Simulation summary

Crystal & Symmetry & Case & Theory & Result & lab value \\
\hline
CaIrIn2 & Cmcm & - & GGA-PBEsol & mean density of states in a window of roughly ±0.2 eV centred on E_F 0.454 states/eV per atom & - \\
anti-ThCr2Si2-type Gd2BiO2 & - & (001) biaxial strain, ε = -2% & LDA+U+SOC & mean density of states in a window of roughly ±0.2 eV centred on E_F 0.129 states/eV per atom; max. atomic spin moment m_s 6.818 Bohr magnetons; maximum absolute local orbital moment 0.014 Bohr magnetons & - \\
zirconium monoboride (ZrB) & Pnma & using the TiB cell parameters & DFT-LDA & mean density of states in a window of roughly ±0.2 eV centred on E_F 0.527 states/eV per atom & - \\
KAgCl3 & R-3c & ε_biax = +1.6% in the (0001) plane, all other strains zero & r2SCAN meta-GGA & mean density of states in a window of roughly ±0.2 eV centred on E_F 0.278 states/eV per atom; energy relative to the unstrained structure 2.870 meV/atom; direction-averaged in-plane stress σ_ip (positive for tension) 1.277 GPa & - \\
B1 gallium(III) phosphide & - & - & GAM & mean density of states in a window of roughly ±0.2 eV centred on E_F 0.556 states/eV per atom; average Fermi velocity 7.131 10⁵ m/s; G_VRH 31.61 GPa; VRH-averaged elastic modulus E 82.74 GPa; stiffness matrix element C11 124.5 GPa; stiffness matrix element C12 45.94 GPa & GaP (F-43m): shear modulus 56.5 GPa, Young's modulus 139 GPa (polycrystal, 298 K) \\
TiReS3Se & R3m & - & rVV10 & mean density of states in a window of roughly ±0.2 eV centred on E_F 0.659 states/eV per atom; spin polarization near the Fermi level 36.18 %; G_VRH 22.92 GPa; VRH-averaged elastic modulus E 60.01 GPa; stiffness matrix element C11 124.5 GPa; stiffness matrix element C12 79.26 GPa & - \\
ScHfGa4 & F-43m & - & AM05 & mean density of states in a window of roughly ±0.2 eV centred on E_F 0.360 states/eV per atom & - \\
Sr2TcO4 & I4/mmm & - & r2SCAN meta-GGA & mean density of states in a window of roughly ±0.2 eV centred on E_F 0.308 states/eV per atom & - \\